- TcF2Cl2 (Cmmm), neutral Tc-on-Cl antisite, 30-atom cell: HSE06 DOS within ~0.4 eV of EF 0.349 states/eV per atom
- CrMgRbF6 (P312): SevenNet-0 (machine-learned potential) G_Hill 13.97 GPa, Hill Young's modulus EH 36.44 GPa, second-order elastic constant C11 69.04 GPa, second-order elastic constant C12 32.73 GPa, second-order elastic constant C13 16.82 GPa, second-order elastic constant C33 33.75 GPa